DFT results

With DFT (r2SCAN), we obtain for sulfur at an interstitial site (S$_\text{i}$) in TiSi$_{2}$ (Fddd, orthorhombic) (another low-energy configuration, substitutional S on the Si sublattice with the ejected Si left off-lattice, S with 5 Ti and 6 Si neighbors and 0.04 Å from the closest Si site of the perfect crystal) a shortest S-Ti distance of 2.47 Å and a shortest S-Si distance of 2.63 Å.